DFT results

MnP-type NiSi was studied in SevenNet-l3i5 (machine-learned potential), where its heat of formation equals -0.52 eV atom⁻¹. In experiments on it, the formation enthalpy is -20.6 kcal/mol (298 K).

Within LDA, AlLaO3 (I4/mcm) (remark: doubtful: it includes the strain energy of another functional's geometry) is found to have a heat of formation of -3.71 eV atom⁻¹. When AlLaO3 (perovskite, R-3c) is measured, the formation enthalpy is -1801.6 kJ/mol (298 K).

Within PET-MAD-S 1.6 (machine-learned potential), MoPd3Si3W2 (I4mm) (remark: doubtful: it relaxed to a cell whose proportions differ from the given one's by over 8%) is found to have a heat of formation of -0.06 eV atom⁻¹.

rock-salt CNb (Fm-3m) was studied in PBE, where its heat of formation equals -0.64 eV atom⁻¹. In the lab, it shows a formation enthalpy of -139.8 kJ/mol, or -0.7245 eV/atom (fcc, 298 K).

Ba3Hf2O9Zr (P4/mmm) was studied in SevenNet-l3i5 (machine-learned potential), where its heat of formation equals -3.33 eV atom⁻¹.

C3NbSi2 (I-4m2) was studied in PBEsol, where its heat of formation equals 0.09 eV atom⁻¹.

L12 TiPt3 (Pm-3m) was studied in PBEsol, where its heat of formation equals -0.88 eV atom⁻¹.

Pr2Mn17C2 (C2/m) was studied in PBE, where its heat of formation equals 0.00 eV atom⁻¹.

NiCu2Al (R-3m) was studied in PBEsol, where its heat of formation equals -0.01 eV atom⁻¹.

HfTiN2 (P4/mmm) was studied in PBEsol, where its heat of formation equals -1.94 eV atom⁻¹.

Within PBE, Sc2Si2Sr (P4mm) is found to have a heat of formation of -0.32 eV atom⁻¹.

Within PET-MAD-S 1.6 (machine-learned potential), AgC2Sc (P4/nmm) is found to have a heat of formation of 0.11 eV atom⁻¹.